DFT results

With r2SCAN+rVV10, we obtain for triclinic C₁₅H₁₃FN₂O₃ [#2] an avg. Bader charge (C) of 0.26 e, an avg. Bader charge (H) of 0.18 e, an avg. Bader charge (O) of -1.25 e, an avg. Bader charge (N) of -0.90 e and an avg. Bader charge (F) of -0.70 e.
With r2SCAN, we obtain for orthorhombic TiW₅ intermetallic [#65] an avg. Bader charge (Ti) of 1.27 e and an avg. Bader charge (W) of -0.25 e.
Calculations on La2Pt3CuP4 [P-4m2] with r2SCAN yield an avg. Bader charge (La) of 1.66 e, an avg. Bader charge (Pt) of -0.69 e, an avg. Bader charge (Cu) of 0.20 e and an avg. Bader charge (P) of -0.36 e.
With r2SCAN, we obtain for triclinic Cu₆OF₁₁ [#1] an avg. Bader charge (Cu) of 1.45 e, an avg. Bader charge (O) of -0.91 e and an avg. Bader charge (F) of -0.71 e.
Calculations on hexagonal magnesium hafnium carbide (MgHf₂C) [#194] with r2SCAN yield an avg. Bader charge (Mg) of 1.11 e, an avg. Bader charge (Hf) of 0.62 e and an avg. Bader charge (C) of -2.34 e.
Calculations on monoclinic rubidium lithium manganese bromide (RbLiMnBr₄) [#11] with r2SCAN+U+rVV10 yield an avg. Bader charge (Rb) of 0.86 e, an avg. Bader charge (Li) of 0.90 e, an avg. Bader charge (Mn) of 1.30 e and an avg. Bader charge (Br) of -0.77 e.
With r2SCAN+U+rVV10, we obtain for monoclinic ordered VI₁.₅Br₀.₅ [#12] an avg. Bader charge (V) of 1.25 e, an avg. Bader charge (I) of -0.60 e and an avg. Bader charge (Br) of -0.69 e.
With r2SCAN, we obtain for La3YPt4 [P-1] an avg. Bader charge (La) of 1.50 e, an avg. Bader charge (Y) of 1.76 e and an avg. Bader charge (Pt) of -1.57 e.
With r2SCAN, we obtain for CsCl-type YCu an avg. Bader charge (Y) of 1.51 e and an avg. Bader charge (Cu) of -1.51 e.
Calculations on hexagonal Y₃Pd₂In₄ intermetallic [#174] with r2SCAN yield an avg. Bader charge (Y) of 1.63 e, an avg. Bader charge (Pd) of -1.45 e and an avg. Bader charge (In) of -0.50 e.
Calculations on tetragonal calcium nickel silicide (CaNi₄Si₂) [#140] with r2SCAN yield an avg. Bader charge (Ca) of 1.36 e, an avg. Bader charge (Ni) of -0.39 e and an avg. Bader charge (Si) of 0.09 e.
Calculations on monoclinic rubidium potassium manganese iodide (RbKMnI₄) [#11] with r2SCAN+U+rVV10 yield an avg. Bader charge (Rb) of 0.84 e, an avg. Bader charge (K) of 0.84 e, an avg. Bader charge (Mn) of 1.14 e and an avg. Bader charge (I) of -0.71 e.
Calculations on LiPr4Ge4 [Pnma] with r2SCAN yield an avg. Bader charge (Li) of 0.86 e, an avg. Bader charge (Pr) of 1.39 e and an avg. Bader charge (Ge) of -1.61 e.
Calculations on tetragonal copper manganese iron sulfide (CuMnFeS₄) [#91] with r2SCAN yield an avg. Bader charge (Cu) of 0.63 e, an avg. Bader charge (Mn) of 1.34 e, an avg. Bader charge (Fe) of 1.30 e and an avg. Bader charge (S) of -0.82 e.
Calculations on Sr8AgIn2 [C2/m] with r2SCAN yield an avg. Bader charge (Sr) of 1.07 e, an avg. Bader charge (Ag) of -2.79 e and an avg. Bader charge (In) of -2.88 e.
Calculations on tetragonal Y₃Co₂Al₅ intermetallic [#127] with r2SCAN yield an avg. Bader charge (Y) of 1.50 e, an avg. Bader charge (Co) of -2.61 e and an avg. Bader charge (Al) of 0.15 e.